Computed values

[rVV10] Sr₂N (strontium nitride) (R3̄m), in the unit cell of Ca₂N: lowest optical phonon at the zone centre (negative if imaginary) = 112.0 cm⁻¹